At the r2SCAN meta-GGA level, an O atom (bonded to 2 In and 1 Ga; 3.03 Å from the defect) at an O vacancy (charge +2; the missing O was bonded to 2 In and 2 Ga; nearest metals Ga at 2.2 Å, In at 2.3 Å, Ga at 2.3 Å, In at 2.7 Å and Zn at 3.0 Å) in amorphous InGaZnO4 (a-InGaZnO4) (remark: not checked against measurements; a learned potential made the glass; includes a lasting rearrangement of the glass; without the cell's charged background, about 0.2 eV higher per unit of positive charge; with the core hole its sign may differ) shows an initial-state ΔBE(O 1s) vs. the O mean in the defect-free film of 0.48 eV and an initial-state chemical shift of the O 1s XPS binding energy from the same atom's defect-free value of 0.61 eV.
At the DD-PBE0 on HSE06 geometries level, a silicon-site vacancy paired with a zirconium atom occupying a silicon lattice site in alpha-quartz SiO2 (charge -1, spin 1/2, about C1 symmetry, nucleus: Si with 4 O at 1.61 to 1.62 Å, 4.15 Å from the atom with the most spin) shows a net unpaired spin inside the atomic Voronoi polyhedron of 0.000 electrons.
At the PBE0-D3(BJ)//ωB97X-D3(BJ) level, the gas-phase ion-pair formation e⁻ + Sn(OMe) → Sn⁺ + OCH3⁻ + e⁻ (remark: not checked against measurements) shows a thermochemical reaction threshold ΔE(0 K) of 8.77 eV.
At the r2SCAN+rVV10 level, Yb-substituted wurtzite AlN (4.17% cation-site substitution) (fully relaxed Al46Yb2N48 supercell, one special quasi-random structure) shows a longitudinal bulk acoustic wave velocity along the c axis, open circuit of 10.24 km s⁻¹.
At the PBE0-D3(BJ) level, the gas-phase reaction SnH3(NEt2) → SnH3 + NEt2 (remark: not checked against measurements) shows a bond-breaking enthalpy at 298 K of 233.2 kJ/mol and an entropy change of the reaction at 298 K and 1 bar of 168 J/(mol K).
At the r2SCAN+rVV10 level, Gd,Si-codoped t-HfO2 (P42/nmc) with 12.5% Gd and 6.25% Si on the cation sublattice and 3.12% of O sites vacant for charge compensation (fully relaxed Hf26Gd4Si2O62 supercell, one special quasi-random structure) (remark: the tetragonal cell is distorted, and is tetragonal only on average) shows an ECN of Gd of 7.2, an average bond distance of Gd to its bonded neighbors of 2.327 Å, an ECN of Hf of 6.6, an average bond distance of Hf to its bonded neighbors of 2.130 Å, an ECN of Si of 4.0 and an average bond distance of Si to its bonded neighbors of 1.652 Å.
At the rev-vdW-DF2 level, NH adsorbed on the O-precovered (10.7 nm⁻²), Al/Ni-terminated NiAl(110) surface (0.94 nm² surface supercell) (remark: this method missed its lab check on clean surfaces; the surface itself rearranges; the layer rearranges into a higher form than its reference, and a lower one may exist) shows a ΔEf [NH3(g)/H2(g) reference] of -0.17 eV and an adsorption energy penalty vs. the clean surface (positive = weaker binding) of 0.15 eV.
At the HSE06 ΔSCF on r2SCAN+rVV10 geometries level, a C atom (in C9H24HfN3; bonded to 3 H and N; one of 3 alike) of the adsorbed product of the step O-H* + Hf(NEtMe)4 → O-Hf(NEtMe)3* + HNEtMe on hydroxylated monoclinic ZrO2(-111), with 4.5 bridging OH per nm² (coverage 0.75 per nm²) (remark: its lab check passed, but had no case like this; the product may have lower forms) shows a BE(C 1s) relative to E_vac of the surface prior to adsorption (single-line experimental calibration) of 290.30 eV.